First-principles data

| Compound | Space group | Case | Method | Remark | Result |
|---|---|---|---|---|---|
| NaNb₃O₈ | Ibam | titanium dopant on a niobium site (Ti_{Nb}) (8-fold site), 1 out of 6 | LDA | doubtful | total spin moment per cell 0.278 Bohr magnetons; maximum site-projected spin moment 0.021 Bohr magnetons |
| Ag₂Cu₂In | R-3m | (10-11) surface plane, 7.5-Å-thick slab | LDA | doubtful: it includes the strain energy of another functional's geometry | surface energy σ 0.97 J m⁻² |